At the r²SCAN level, Ta2CoIrGe2 (Cmm2) shows an energy of mixing ΔE_mix (reference states: TaCoGe and TaIrGe, both in space group P-43m) of 17.97 meV atom⁻¹.
According to PBEsol, Ta4CoIr3Ge4 (R3m) has an energy of mixing ΔE_mix (reference states: TaCoGe and TaIrGe, both in space group P-43m) of 12.30 meV atom⁻¹.